Calculated properties

PBEsol gives the band of the Al-O stretch of OH bonded to Al (mixed with the motion of the slab's own bonds; 7 modes per cell) on hydroxylated α-Al2O3(0001) surface with 5.1 terminal and 5.1 bridging OH groups per nm² (cell covering 1.4 square nanometres) (remark: not checked against measurements; rough, from few k-points) an infrared intensity (per cell, summed over both in-plane directions) of 210 km/mol.